Simulation summary

Crystal; Symmetry; Case; Functional; Calculated band gap [eV]
trigonal CoMoNb; P3m1, No. 156; -; mBEEF; 0.00
tetragonal MgZnSiAl2; I4mm, No. 107; +1% uniaxial strain along [110]; hybrid DFT (HSE06); 0.00